When Ir(CH2CHCH2)3(ads) → Ir(CH2CHCH2)2(CH2CHCH)(ads) + H(ads) on Ir(111) at a CH2CHCH2 precoverage of 3.1 nm⁻² (1.61 nm² cell) is calculated with rev-vdW-DF2 (remark: this method missed its lab check on clean surfaces' barriers; the barrier may be far too high, as the path may not begin at the reactant's lowest pose; the clean surface was searched harder than the layer; it binds differently on the clean surface), the ΔE_TS relative to the clean surface (gas-phase reference for both) is 0.78 eV.